Calculated properties

Crystal; Space group; Method; Calculated width of the largest electronic gap close to E_F [eV]; Calculated energy gap between occupied and unoccupied states [eV]
CdSnPAs; I2_12_12_1; DFT (r2SCAN); 0.353; 0.353
Nb2MoO8; P1; hybrid DFT (HSE06); 3.189; 3.189